Simulation summary

formula	space group	system	method	remark	result
Au5Ag2Cu	I4/mmm	-	EAM (force field)	-	V/N 16.3 Å³ per atom
Ru-Ni-Al compound RuNi2Al3	P4/mmm	(101) face, 5.6 Å thin film	PBEsol	-	near-Fermi-level density of states (DOS, window half-width ≈ 0.2 eV) 0.646 states/eV per atom
K2HfHF5	Amm2	-	PBEsol	doubtful: the cell and its end members may not have kept one structure	mixing enthalpy with respect to P-62m K2HfH6 and P-62m K2HfF6 6.976 meV per atom
Co2ZnSi	P4/mmm	-	optPBE-vdW	-	near-Fermi-level density of states (DOS, window half-width ≈ 0.2 eV) 0.539 states/eV per atom; average vF 3.038 10⁵ m/s
AcOH	F-43m	(110) face, 6.2 Å thin film	TM	-	surface energy per unit area 0.87 J/m^2
Ag4Fe2Sn2Se7S	Pm	-	TM	not the ground state	largest local magnetic moment (spin contribution) 3.187 μB
Cs2K2HgAs2 (cesium potassium mercury arsenide)	R-3m	neutral point defect v_K, periodic cell with 28 atoms	MS-B86bl	-	calculated largest eigenvalue gap in the neighborhood of the Fermi level 1.103 eV; calculated gap between the highest occupied and lowest unoccupied levels 0.000 eV
KNaO (potassium sodium oxide)	Cmmm	-	PBE0	doubtful: it includes the strain energy of another functional's geometry	mixing enthalpy with respect to P42/mnm K2O and P42/mnm Na2O 15.97 meV per atom
Mn3FeNi12	Cmmm	neutral H interstitial, 32-atom cell, from the pure elements	LDA	doubtful: it includes the strain energy of another functional's geometry	defect formation enthalpy ΔHf -0.50 eV
Hf2Zr2O (hafnium zirconium oxide)	P4/mmm	-	BEEF-vdW	-	near-Fermi-level density of states (DOS, window half-width ≈ 0.4 eV) 0.817 states/eV per atom
GeAs2	Pbam	sheet, 1 layer	rVV10	-	cleaving energy 0.45 J/m^2
Ta2W3MoN6	Cm	neutral Ta-on-W antisite (site 3 of 3), 36-atom cell, from the pure elements	r2SCAN+D3(BJ)	doubtful: it includes the strain energy of another functional's geometry	defect formation enthalpy ΔHf -2.21 eV